With DFT-PBEsol, we obtain for PdNiGeSi [Pmm2] a min. optical phonon freq. at Γ (imag. as negative) of 107.4 cm^-1.

Calculations on Cd3ZnCl8 [C2/m] with MACE-MPA-0+D3(BJ) (machine-learned potential) yield a min. optical phonon freq. at Γ (imag. as negative) of 36.01 cm^-1.